First-principles data

## film of Pm$\bar{3}$m LaB$_{6}$(111) on P$\bar{3}$m1 La$_{2}$O$_{3}$(0001)
r²SCAN+rVV10 results
remark: this method failed a lab check: work of separation
work of separation (WoS): 0.918 J/m2

## film of P$\bar{3}$m1 PtSe$_{2}$(0001) on Fm$\bar{3}$m Li$_{2}$Se(111), lattice match 2
r²SCAN+rVV10 results
remark: this method failed a lab check: work of separation
work of separation (WoS): 0.305 J/m2

## film of Fm$\bar{3}$m LiF(100) on I23 Bi$_{12}$SiO$_{20}$(100), lattice match 2
r²SCAN+rVV10 results
work of separation (WoS): 0.427 J/m2
minimum distance across the interface d$_{min}$: 1.92 Å
interface dipole Δ: -0.0971 eV

## Ag(001)/Al-ended Nb$_{2}$AlC(0001) (211 MAX type)
r²SCAN+rVV10 results
interfacial cleavage energy: 2.83 J/m2
interfacial work of adhesion (bounded above by 2γ of the metal): 2.59 J/m2
wetting angle: 0 degrees
interface distance d$_{int}$: 2.04 Å

## Fm-3m LiI(100) on I-42d AgGaS2(101)
r²SCAN+rVV10 results
work of separation (WoS): 0.353 J/m2
minimum distance across the interface d$_{min}$: 2.38 Å
interface dipole Δ: -0.613 eV

## film of P4$_{2}$/mbc SeO$_{2}$(100) on P$\bar{3}$m1 Tm$_{2}$O$_{2}$S(0001)
r²SCAN+rVV10 results
work of separation (WoS): 0.500 J/m2
minimum distance across the interface d$_{min}$: 1.81 Å
interface dipole Δ: 1.27 eV

## film of Fm$\bar{3}$m Ir(110) on Pm$\bar{3}$n V$_{3}$Ge(110)
r²SCAN+rVV10 results
work of separation (WoS): 7.67 J/m2
minimum distance across the interface d$_{min}$: 2.36 Å
contact potential across the interface: 1.16 eV

## F-43m CuI(100) on Pm-3m PbTiO3(100)
r²SCAN+rVV10 results
work of separation (WoS): 0.487 J/m2
minimum distance across the interface d$_{min}$: 1.90 Å
interface dipole Δ: 1.89 eV

## P63/mmc Ti(0001) on P42/nmc HfO2(001)
r²SCAN+rVV10 results
remark: this method failed a lab check: work of separation
work of separation (WoS): 3.23 J/m2

## film of Fm$\bar{3}$m Li$_{2}$O(111) on R$\bar{3}$m Ba$_{3}$V$_{2}$O$_{8}$(0001)
r²SCAN+rVV10 results
work of separation (WoS): 0.863 J/m2
minimum distance across the interface d$_{min}$: 1.89 Å
interface dipole Δ: 1.50 eV

## film of R$\bar{3}$m Pt$_{3}$Te$_{4}$(0001) on F$\bar{4}$3m ZnSe(111)A
r²SCAN+rVV10 results
remark: this method failed a lab check: work of separation
work of separation (WoS): 0.545 J/m2

## film of R$\bar{3}$m PtCoO$_{2}$(0001) on P6$_{3}$/mmc BN(0001)
r²SCAN+rVV10 results
remark: this method failed a lab check: work of separation
work of separation (WoS): 1.26 J/m2